Computed values

Zr2TaNbTe8 (space group P-3m1), neutral tellurium vacancy (site 3 of 4), 36-atom simulation cell
functional: HSE06+D3(BJ)
density of states within about 0.4 eV of the Fermi level: 0.450 states/eV per atom

Y2Rh2In (space group C2/m), lanthanum at the yttrium position, substitution level 1/12
functional: DFT (PBEsol)
remark: doubtful: it relaxed to a cell whose proportions differ from the given one's by over 8%
density of states within about 0.4 eV of the Fermi level: 0.653 states/eV per atom

Sc6In2N (space group Fm-3m)
functional: optPBE-vdW
density of states within about 0.4 eV of the Fermi level: 0.925 states/eV per atom

TiRh4Zn2Ga (space group P4/mmm), neutral zinc vacancy (site 2 of 2), 32-atom simulation cell
functional: hybrid DFT (HSE06)
density of states within about 0.4 eV of the Fermi level: 0.239 states/eV per atom